Relaxed structures from a DFT study of the reaction AsH2* → AsH* + H* (decomposition of an adsorbed fragment; the group's H moves to a surface Ge atom that is two bonds from its site, and its As atom bonds to a surface Ge atom that is two bonds from its site) at the two atoms of one dimer (Ge-AsH2 and Ge-H) on otherwise clean Si(001)-2×1, with its top layer of Ge

They can include metastable forms and reference structures, such as a clean host or a free molecule. Learned potentials proposed many of the starting structures, and made any amorphous part.

A slab (AsGe16H37Si96), relaxed in r2SCAN+rVV10 with the first 64 atoms held:
150
Lattice="15.3748 0 0 0 15.3748 0 0 0 25" pbc="T T F"
H 1.922 0.789 6
H 5.766 0.789 6
H 9.609 0.789 6
H 13.453 0.789 6
H 1.922 3.055 6
H 5.766 3.055 6
H 9.609 3.055 6
H 13.453 3.055 6
H 1.922 4.633 6
H 5.766 4.633 6
H 9.609 4.633 6
H 13.453 4.633 6
H 1.922 6.899 6
H 5.766 6.899 6
H 9.609 6.899 6
H 13.453 6.899 6
H 1.922 8.476 6
H 5.766 8.476 6
H 9.609 8.476 6
H 13.453 8.476 6
H 1.922 10.742 6
H 5.766 10.742 6
H 9.609 10.742 6
H 13.453 10.742 6
H 1.922 12.32 6
H 5.766 12.32 6
H 9.609 12.32 6
H 13.453 12.32 6
H 1.922 14.586 6
H 5.766 14.586 6
H 9.609 14.586 6
H 13.453 14.586 6
Si 1.922 1.922 6.968
Si 5.766 1.922 6.968
Si 9.609 1.922 6.968
Si 13.453 1.922 6.968
Si 1.922 5.766 6.968
Si 5.766 5.766 6.968
Si 9.609 5.766 6.968
Si 13.453 5.766 6.968
Si 1.922 9.609 6.968
Si 5.766 9.609 6.968
Si 9.609 9.609 6.968
Si 13.453 9.609 6.968
Si 1.922 13.453 6.968
Si 5.766 13.453 6.968
Si 9.609 13.453 6.968
Si 13.453 13.453 6.968
Si 0 1.922 8.327
Si 3.844 1.922 8.327
Si 7.687 1.922 8.327
Si 11.531 1.922 8.327
Si 0 5.766 8.327
Si 3.844 5.766 8.327
Si 7.687 5.766 8.327
Si 11.531 5.766 8.327
Si 0 9.609 8.327
Si 3.844 9.609 8.327
Si 7.687 9.609 8.327
Si 11.531 9.609 8.327
Si 0 13.453 8.327
Si 3.844 13.453 8.327
Si 7.687 13.453 8.327
Si 11.531 13.453 8.327
Si 3.887 0.004 9.689
Si 7.668 0.003 9.687
Si 11.554 0.008 9.705
Si 15.341 0.001 9.692
Si 3.858 3.837 9.68
Si 7.646 3.839 9.676
Si 11.573 3.826 9.663
Si 15.334 3.84 9.682
Si 3.885 7.695 9.673
Si 7.671 7.692 9.671
Si 11.596 7.703 9.666
Si 15.363 7.69 9.685
Si 3.864 11.528 9.697
Si 7.646 11.528 9.695
Si 11.532 11.524 9.697
Si 15.319 11.531 9.687
Si 9.618 3.799 10.917
Si 9.643 7.731 10.916
Si 1.932 0.001 10.964
Si 9.596 0.016 11.006
Si 1.906 3.844 10.967
Si 1.946 7.689 10.966
Si 1.896 11.533 10.966
Si 9.579 11.505 11.006
Si 5.788 0.009 11.125
Si 13.454 0.002 11.141
Si 5.747 3.829 11.103
Si 13.444 3.828 11.115
Si 5.778 7.707 11.092
Si 13.478 7.694 11.118
Si 5.759 11.523 11.142
Si 13.422 11.534 11.128
Si 9.734 5.765 12.108
Si 1.908 1.921 12.301
Si 1.951 5.767 12.304
Si 1.912 9.611 12.302
Si 9.633 13.45 12.301
Si 1.913 13.456 12.304
Si 9.592 1.948 12.359
Si 5.758 5.771 12.442
Si 9.572 9.572 12.352
Si 5.759 1.93 12.54
Si 13.419 1.924 12.545
Si 13.494 5.76 12.488
Si 5.77 9.593 12.549
Si 13.439 9.608 12.526
Si 5.753 13.462 12.519
Si 13.425 13.452 12.538
Si 7.876 5.779 13.434
Si 11.469 5.755 13.687
Si 3.754 1.793 13.793
Si 11.409 1.857 13.838
Si 0.06 2.053 13.796
Si 0.097 5.635 13.786
Si 3.807 5.899 13.799
Si 3.759 9.48 13.794
Si 11.423 9.598 13.791
Si 0.065 9.738 13.798
Si 0.061 13.324 13.794
Si 7.772 13.426 13.763
Si 11.421 13.533 13.819
Si 3.76 13.588 13.8
Si 7.723 2.04 13.897
Si 7.749 9.542 13.887
Ge 0.921 0.001 14.607
Ge 2.92 3.853 14.603
Ge 0.939 7.689 14.606
Ge 2.904 11.533 14.607
Ge 8.729 0.03 14.694
Ge 10.881 3.871 15.005
Ge 8.395 4.102 15.016
Ge 8.368 7.465 15.021
Ge 10.861 7.63 15.013
Ge 10.883 11.552 15.039
Ge 8.39 11.521 15.079
Ge 3.305 0.005 15.413
Ge 11.102 -0.001 15.409
Ge 0.537 3.848 15.406
Ge 3.325 7.689 15.41
Ge 0.522 11.533 15.407
H 6.229 5.774 16.243
H 11.419 3.966 16.441
H 11.429 7.567 16.439
H 11.417 11.531 16.479
H 7.826 11.604 16.504
As 7.651 5.774 16.808

A slab (AsGe16H35Si96), relaxed in r2SCAN+rVV10 with the first 64 atoms held:
148
Lattice="15.3748 0 0 0 15.3748 0 0 0 25" pbc="T T F"
H 1.922 0.789 6
H 5.766 0.789 6
H 9.609 0.789 6
H 13.453 0.789 6
H 1.922 3.055 6
H 5.766 3.055 6
H 9.609 3.055 6
H 13.453 3.055 6
H 1.922 4.633 6
H 5.766 4.633 6
H 9.609 4.633 6
H 13.453 4.633 6
H 1.922 6.899 6
H 5.766 6.899 6
H 9.609 6.899 6
H 13.453 6.899 6
H 1.922 8.476 6
H 5.766 8.476 6
H 9.609 8.476 6
H 13.453 8.476 6
H 1.922 10.742 6
H 5.766 10.742 6
H 9.609 10.742 6
H 13.453 10.742 6
H 1.922 12.32 6
H 5.766 12.32 6
H 9.609 12.32 6
H 13.453 12.32 6
H 1.922 14.586 6
H 5.766 14.586 6
H 9.609 14.586 6
H 13.453 14.586 6
Si 1.922 1.922 6.968
Si 5.766 1.922 6.968
Si 9.609 1.922 6.968
Si 13.453 1.922 6.968
Si 1.922 5.766 6.968
Si 5.766 5.766 6.968
Si 9.609 5.766 6.968
Si 13.453 5.766 6.968
Si 1.922 9.609 6.968
Si 5.766 9.609 6.968
Si 9.609 9.609 6.968
Si 13.453 9.609 6.968
Si 1.922 13.453 6.968
Si 5.766 13.453 6.968
Si 9.609 13.453 6.968
Si 13.453 13.453 6.968
Si 0 1.922 8.327
Si 3.844 1.922 8.327
Si 7.687 1.922 8.327
Si 11.531 1.922 8.327
Si 0 5.766 8.327
Si 3.844 5.766 8.327
Si 7.687 5.766 8.327
Si 11.531 5.766 8.327
Si 0 9.609 8.327
Si 3.844 9.609 8.327
Si 7.687 9.609 8.327
Si 11.531 9.609 8.327
Si 0 13.453 8.327
Si 3.844 13.453 8.327
Si 7.687 13.453 8.327
Si 11.531 13.453 8.327
Si 3.887 0.004 9.687
Si 7.671 0.003 9.69
Si 11.551 0.008 9.708
Si 15.343 0.001 9.69
Si 3.859 3.837 9.679
Si 7.648 3.839 9.678
Si 11.572 3.826 9.664
Si 15.335 3.84 9.681
Si 3.883 7.695 9.671
Si 7.669 7.692 9.669
Si 11.594 7.704 9.667
Si 15.363 7.689 9.684
Si 3.866 11.528 9.697
Si 7.647 11.528 9.696
Si 11.532 11.524 9.697
Si 15.319 11.531 9.687
Si 9.619 3.8 10.921
Si 9.639 7.732 10.917
Si 1.933 0 10.963
Si 9.597 0.018 11.019
Si 1.907 3.845 10.966
Si 1.945 7.689 10.965
Si 1.897 11.533 10.965
Si 9.58 11.504 11.009
Si 5.787 0.009 11.121
Si 13.456 0.001 11.138
Si 5.747 3.829 11.103
Si 13.445 3.828 11.113
Si 5.774 7.707 11.087
Si 13.478 7.693 11.115
Si 5.759 11.522 11.142
Si 13.423 11.532 11.126
Si 9.732 5.766 12.11
Si 1.91 1.922 12.299
Si 1.95 5.767 12.303
Si 1.912 9.611 12.301
Si 9.63 13.442 12.313
Si 1.915 13.455 12.303
Si 9.591 1.959 12.375
Si 5.753 5.774 12.438
Si 9.568 9.575 12.358
Si 5.758 1.928 12.539
Si 13.428 1.923 12.541
Si 13.496 5.76 12.485
Si 5.767 9.59 12.546
Si 13.442 9.606 12.522
Si 5.751 13.464 12.516
Si 13.433 13.451 12.534
Si 7.869 5.785 13.429
Si 11.475 5.751 13.685
Si 3.754 1.792 13.792
Si 11.427 1.849 13.838
Si 0.065 2.053 13.796
Si 0.097 5.634 13.786
Si 3.805 5.899 13.797
Si 3.758 9.479 13.793
Si 11.431 9.591 13.786
Si 0.066 9.737 13.797
Si 0.064 13.323 13.794
Si 7.763 13.426 13.767
Si 11.435 13.531 13.818
Si 3.76 13.588 13.799
Si 7.715 2.044 13.904
Si 7.742 9.537 13.888
Ge 0.925 0 14.606
Ge 2.92 3.853 14.601
Ge 0.939 7.688 14.604
Ge 2.904 11.532 14.606
Ge 8.721 0.032 14.689
Ge 10.876 3.866 14.999
Ge 8.382 4.108 15.016
Ge 8.369 7.463 15.021
Ge 10.862 7.626 15.011
Ge 10.877 11.546 15.027
Ge 8.377 11.517 15.079
Ge 3.307 0.005 15.413
Ge 0.537 3.848 15.406
Ge 3.324 7.689 15.409
Ge 0.522 11.532 15.408
Ge 11.093 15.37 15.395
H 6.224 5.784 16.237
H 11.428 7.568 16.437
H 7.815 11.599 16.504
As 7.643 5.779 16.808

A slab (AsGe16H35Si96), relaxed in r2SCAN+rVV10 with the first 64 atoms held:
148
Lattice="15.3748 0 0 0 15.3748 0 0 0 25" pbc="T T F"
H 1.922 0.789 6
H 5.766 0.789 6
H 9.609 0.789 6
H 13.453 0.789 6
H 1.922 3.055 6
H 5.766 3.055 6
H 9.609 3.055 6
H 13.453 3.055 6
H 1.922 4.633 6
H 5.766 4.633 6
H 9.609 4.633 6
H 13.453 4.633 6
H 1.922 6.899 6
H 5.766 6.899 6
H 9.609 6.899 6
H 13.453 6.899 6
H 1.922 8.476 6
H 5.766 8.476 6
H 9.609 8.476 6
H 13.453 8.476 6
H 1.922 10.742 6
H 5.766 10.742 6
H 9.609 10.742 6
H 13.453 10.742 6
H 1.922 12.32 6
H 5.766 12.32 6
H 9.609 12.32 6
H 13.453 12.32 6
H 1.922 14.586 6
H 5.766 14.586 6
H 9.609 14.586 6
H 13.453 14.586 6
Si 1.922 1.922 6.968
Si 5.766 1.922 6.968
Si 9.609 1.922 6.968
Si 13.453 1.922 6.968
Si 1.922 5.766 6.968
Si 5.766 5.766 6.968
Si 9.609 5.766 6.968
Si 13.453 5.766 6.968
Si 1.922 9.609 6.968
Si 5.766 9.609 6.968
Si 9.609 9.609 6.968
Si 13.453 9.609 6.968
Si 1.922 13.453 6.968
Si 5.766 13.453 6.968
Si 9.609 13.453 6.968
Si 13.453 13.453 6.968
Si 0 1.922 8.327
Si 3.844 1.922 8.327
Si 7.687 1.922 8.327
Si 11.531 1.922 8.327
Si 0 5.766 8.327
Si 3.844 5.766 8.327
Si 7.687 5.766 8.327
Si 11.531 5.766 8.327
Si 0 9.609 8.327
Si 3.844 9.609 8.327
Si 7.687 9.609 8.327
Si 11.531 9.609 8.327
Si 0 13.453 8.327
Si 3.844 13.453 8.327
Si 7.687 13.453 8.327
Si 11.531 13.453 8.327
Si 7.67 0 9.691
Si 15.345 -0.001 9.692
Si 3.864 3.847 9.696
Si 7.638 3.846 9.696
Si 11.524 3.85 9.7
Si 15.319 3.844 9.686
Si 3.889 7.679 9.675
Si 7.671 7.682 9.672
Si 11.6 7.672 9.664
Si 15.367 7.686 9.685
Si 3.856 11.538 9.678
Si 7.645 11.535 9.675
Si 11.572 11.548 9.663
Si 15.332 11.534 9.683
Si 3.891 15.372 9.692
Si 11.556 15.368 9.705
Si 9.649 7.646 10.912
Si 9.617 11.575 10.915
Si 1.934 0 10.964
Si 1.896 3.843 10.965
Si 9.569 3.865 11.011
Si 1.949 7.686 10.967
Si 1.905 11.531 10.966
Si 9.602 15.358 11.01
Si 13.419 3.841 11.122
Si 5.752 3.853 11.147
Si 5.78 7.662 11.098
Si 13.481 7.685 11.114
Si 5.743 11.546 11.098
Si 13.441 11.545 11.116
Si 5.791 15.373 11.133
Si 13.456 15.368 11.138
Si 9.73 9.61 12.11
Si 1.913 1.921 12.302
Si 9.593 1.925 12.329
Si 1.914 5.764 12.302
Si 1.951 9.609 12.304
Si 1.907 13.454 12.301
Si 9.54 5.802 12.353
Si 5.754 9.605 12.435
Si 9.589 13.425 12.355
Si 5.762 1.92 12.532
Si 13.438 1.924 12.528
Si 13.452 5.766 12.515
Si 13.491 9.613 12.491
Si 5.757 13.444 12.536
Si 13.417 13.449 12.547
Si 5.782 5.777 12.56
Si 7.868 9.594 13.43
Si 11.465 9.616 13.69
Si 3.759 1.793 13.798
Si 11.446 1.789 13.824
Si 0.065 2.046 13.796
Si 7.75 2.046 13.828
Si 0.069 5.634 13.801
Si 11.437 5.813 13.775
Si 3.763 5.896 13.793
Si 3.807 9.48 13.797
Si 0.096 9.736 13.785
Si 0.058 13.317 13.797
Si 11.403 13.52 13.833
Si 3.754 13.585 13.792
Si 7.751 5.748 13.92
Si 7.721 13.341 13.884
Ge 2.902 3.846 14.608
Ge 10.528 3.809 14.649
Ge 0.942 7.685 14.605
Ge 2.921 11.525 14.601
Ge 0.923 15.368 14.606
Ge 8.657 0.016 14.676
Ge 10.81 7.753 15.018
Ge 8.317 7.883 15.003
Ge 8.387 11.274 15.013
Ge 10.873 11.505 15.004
Ge 3.306 0 15.411
Ge 0.52 3.838 15.41
Ge 8.162 3.858 15.439
Ge 3.327 7.687 15.407
Ge 0.537 11.523 15.406
Ge 11.039 15.353 15.421
H 6.226 9.607 16.264
H 11.403 7.78 16.434
H 11.412 11.414 16.441
As 7.657 9.593 16.804

A slab (AsGe16H35Si96), relaxed in r2SCAN+rVV10 with the first 64 atoms held:
148
Lattice="15.3748 0 0 0 15.3748 0 0 0 25" pbc="T T F"
H 1.922 0.789 6
H 5.766 0.789 6
H 9.609 0.789 6
H 13.453 0.789 6
H 1.922 3.055 6
H 5.766 3.055 6
H 9.609 3.055 6
H 13.453 3.055 6
H 1.922 4.633 6
H 5.766 4.633 6
H 9.609 4.633 6
H 13.453 4.633 6
H 1.922 6.899 6
H 5.766 6.899 6
H 9.609 6.899 6
H 13.453 6.899 6
H 1.922 8.476 6
H 5.766 8.476 6
H 9.609 8.476 6
H 13.453 8.476 6
H 1.922 10.742 6
H 5.766 10.742 6
H 9.609 10.742 6
H 13.453 10.742 6
H 1.922 12.32 6
H 5.766 12.32 6
H 9.609 12.32 6
H 13.453 12.32 6
H 1.922 14.586 6
H 5.766 14.586 6
H 9.609 14.586 6
H 13.453 14.586 6
Si 1.922 1.922 6.968
Si 5.766 1.922 6.968
Si 9.609 1.922 6.968
Si 13.453 1.922 6.968
Si 1.922 5.766 6.968
Si 5.766 5.766 6.968
Si 9.609 5.766 6.968
Si 13.453 5.766 6.968
Si 1.922 9.609 6.968
Si 5.766 9.609 6.968
Si 9.609 9.609 6.968
Si 13.453 9.609 6.968
Si 1.922 13.453 6.968
Si 5.766 13.453 6.968
Si 9.609 13.453 6.968
Si 13.453 13.453 6.968
Si 0 1.922 8.327
Si 3.844 1.922 8.327
Si 7.687 1.922 8.327
Si 11.531 1.922 8.327
Si 0 5.766 8.327
Si 3.844 5.766 8.327
Si 7.687 5.766 8.327
Si 11.531 5.766 8.327
Si 0 9.609 8.327
Si 3.844 9.609 8.327
Si 7.687 9.609 8.327
Si 11.531 9.609 8.327
Si 0 13.453 8.327
Si 3.844 13.453 8.327
Si 7.687 13.453 8.327
Si 11.531 13.453 8.327
Si 7.67 0 9.691
Si 15.345 -0.001 9.691
Si 3.865 3.847 9.696
Si 7.638 3.846 9.696
Si 11.523 3.85 9.7
Si 15.32 3.844 9.686
Si 3.888 7.679 9.674
Si 7.671 7.682 9.673
Si 11.6 7.672 9.664
Si 15.367 7.685 9.684
Si 3.855 11.538 9.677
Si 7.645 11.535 9.675
Si 11.572 11.548 9.663
Si 15.333 11.535 9.683
Si 3.892 15.372 9.692
Si 11.556 15.368 9.705
Si 9.649 7.647 10.913
Si 9.617 11.575 10.916
Si 1.935 0 10.964
Si 1.896 3.842 10.964
Si 9.568 3.867 11.012
Si 1.949 7.685 10.966
Si 1.905 11.531 10.966
Si 9.601 15.358 11.01
Si 13.419 3.84 11.121
Si 5.752 3.853 11.147
Si 5.779 7.661 11.097
Si 13.482 7.684 11.113
Si 5.742 11.548 11.097
Si 13.442 11.546 11.115
Si 5.791 15.372 11.134
Si 13.457 15.368 11.137
Si 9.732 9.61 12.113
Si 1.913 1.921 12.301
Si 9.593 1.925 12.328
Si 1.914 5.763 12.303
Si 1.951 9.608 12.303
Si 1.908 13.454 12.302
Si 9.539 5.803 12.356
Si 5.752 9.606 12.43
Si 9.588 13.425 12.357
Si 5.762 1.92 12.532
Si 13.438 1.924 12.528
Si 13.453 5.765 12.515
Si 13.495 9.612 12.489
Si 5.758 13.443 12.536
Si 13.418 13.45 12.546
Si 5.782 5.778 12.56
Si 7.864 9.594 13.426
Si 11.468 9.616 13.691
Si 3.759 1.794 13.797
Si 11.445 1.79 13.823
Si 0.065 2.045 13.795
Si 7.751 2.045 13.828
Si 0.069 5.633 13.802
Si 11.439 5.812 13.776
Si 3.763 5.898 13.794
Si 3.807 9.48 13.796
Si 0.098 9.735 13.785
Si 0.059 13.316 13.797
Si 11.405 13.523 13.833
Si 3.755 13.586 13.793
Si 7.749 5.753 13.922
Si 7.721 13.335 13.887
Ge 2.903 3.848 14.607
Ge 10.527 3.809 14.65
Ge 0.945 7.683 14.604
Ge 2.923 11.525 14.603
Ge 0.924 15.367 14.606
Ge 8.655 0.012 14.675
Ge 10.815 7.754 15.019
Ge 8.322 7.886 15.006
Ge 8.397 11.27 15.018
Ge 10.883 11.506 15.005
Ge 3.306 0.001 15.411
Ge 0.52 3.837 15.41
Ge 8.161 3.859 15.438
Ge 3.33 7.689 15.409
Ge 0.538 11.522 15.406
Ge 11.038 15.355 15.421
H 11.397 7.782 16.44
H 11.41 11.414 16.445
As 7.461 9.599 16.692
H 8.676 9.586 17.612
